compound	symmetry	case	theory	remark	energy of formation [eV per atom]
orthorhombic AlGa6N3Sb4	Imm2, No. 44	-	PET-OMAD-S (machine-learned potential)	-	0.1
NaTaF3	Imma	-	N12	doubtful: the cells may be in different spin or electronic states, so their differences needn't come from the stated change	-1.9
tetragonal Cu2TiSc	P4/mmm, No. 123	-	PBEsol	-	-0.1
orthorhombic CuSr2PAs	Cmc21, No. 36	-	PBEsol	-	-0.8
hexagonal FeZr2As2	P63/mmc, No. 194	-	PBEsol	-	-0.9
trigonal WPbS2Se2	P-3m1, No. 164	-	r2SCAN	doubtful: it includes the strain energy of another functional's geometry	-0.1
cubic Ag3Ta	Fm-3m, No. 225	-	PET-OMAD-S (machine-learned potential)	-	0.4
monoclinic AuLa3O6	P2/m, No. 10	-	SevenNet-0+D3(BJ) (machine-learned potential)	-	-2.8
tetragonal neodymium cuprate	I4/mmm, No. 139	-	PBEsol	-	-2.7
orthorhombic AuLaCa2Se4	Cmmm, No. 65	-	PBEsol+D3	doubtful: it includes the strain energy of another functional's geometry	-1.6
tetragonal TcBa2O4	I4/mmm, No. 139	-	r2SCAN	doubtful: two programs disagree under PBEsol	-2.5
MgRuAgIn	P-42m	-	vdW-DF-cx	doubtful: it includes the strain energy of another functional's geometry	0.0
hexagonal SnIn2Fe6Sb	P-6m2, No. 187	spins ferromagnetic	r2SCAN	-	0.2
NaBiTi2O6	C2/c	-	MACE-MPA-0 (machine-learned potential)	-	-2.6
orthorhombic Ga2SnGeP4	Fmm2, No. 42	-	r2SCAN	-	-0.1